Simulation summary

crystal & symmetry & system & method & remark & substitution energy E_sub [eV] \\
\hline
ZnVO3 & Cmcm & N substituting for O (4-fold site), 1 in 18 & DFT (r2SCAN) & - & 3.4 \\
Co2FeAl & Fm-3m & Cu substituting for Co, 1 in 16 & DFT (r2SCAN) & - & 0.6 \\
TiIrAu & #12 & Ni on the Ir site (Ni_{Ir}), 1-in-12 replacement & SOGGA & doubtful: it includes the strain energy of another functional's geometry & 0.3 \\
L12 TaCo3 & - & W on the Ta site (W_{Ta}), 1-in-8 replacement & PET-OMat-S (machine-learned potential) & - & 0.7 \\
InGa5S6 & #156 & Sn on the In site (Sn_{In}), 1-in-4 replacement & rVV10 & - & 1.2 \\
Cu3In & P63/mmc & Hg substituting for In, 1 in 6 & LAK & doubtful: it includes the strain energy of another functional's geometry & 1.1 \\
AgBC4N4 & #215 & Ga on the N site (Ga_{N}), 1-in-16 replacement & PBEsol+D3(BJ) & doubtful: it includes the strain energy of another functional's geometry & 4.3 \\
Sr6S5Se & #12 & Ba on the Sr site (Ba_{Sr}) (site 1 of 2), 1-in-24 replacement & DFT (PBEsol) & - & 0.2 \\
AlN & Fm-3m & As substituting for N, 1 in 27 & PET-OMat-S (machine-learned potential) & - & 8.1 \\
HfPt3Pd4 & #12 & Mn on the Hf site (Mn_{Hf}), 1-in-4 replacement & DFT (PBEsol) & doubtful: it relaxed to a cell whose proportions differ from the given one's by over 8% & 3.2 \\
UCuSb & #194 & Ta on the U site (Ta_{U}), 1-in-12 replacement & DFT (LDA) & doubtful: it includes the strain energy of another functional's geometry & 0.3 \\
Ba3W2O9 & #166 & Sr on the Ba site (Sr_{Ba}) (site 1 of 2), 1-in-12 replacement & hybrid DFT (HSE06) & - & -0.1 \\
MnPd9Au2 & P4/mmm & Zn substituting for Au, 1 in 4 & DFT (PBEsol) & - & -1.1 \\
NbPdSi & #62 & Pt on the Pd site (Pt_{Pd}), 1-in-8 replacement & vdW-DF2 & doubtful: it includes the strain energy of another functional's geometry & -0.4 \\
Ta2GaC MAX phase & - & Ni on the Ga site (Ni_{Ga}), 1-in-8 replacement & DFT (PBEsol) & doubtful & 0.9 \\
PdSnSe4 & #12 & N on the Se site (N_{Se}) (next to 2 Pd and 1 Sn), 1-in-24 replacement & r2SCAN+D3(BJ) & - & 3.4 \\
WSTe & F-43m & Br substituting for S, 1 in 16 & r2SCAN+D3(BJ)-ATM & doubtful: the cells may differ in a second way, such as a distortion that only some of them made, so their differences needn't come from the stated change & 0.9 \\
zincblende ZnS & - & Be on the Zn site (Be_{Zn}), 1-in-16 replacement & DFT (r2SCAN) & - & -0.3 \\
Ca4NiO6 & R-3c & Pd substituting for Ni, 1 in 4 & DFT (r2SCAN) & doubtful & 1.1 \\
4H-SiC & - & Zn on the Si site (Zn_{Si}) (site 2 of 2), 1-in-16 replacement & SevenNet-0 (machine-learned potential) & - & 3.7 \\
TaW3Se6Te2 & #187 & Nb on the W site (Nb_{W}) (next to 3 Se and 3 Te), 1-in-9 replacement & rev-vdW-DF2 & doubtful: it includes the strain energy of another functional's geometry & -0.9 \\
MgCu2SnSe4 & #111 & I on the Se site (I_{Se}), 1-in-16 replacement & DFT (r2SCAN) & - & 0.7 \\
Ti2InS & R-3m & Hf substituting for Ti, 1 in 14 & hybrid DFT (HSE06) & - & 0.1 \\
La2Pt4Al3Si & P-4m2 & Ni substituting for Pt (site 1 of 3), 1 in 16 & DFT (r2SCAN) & - & 1.5 \\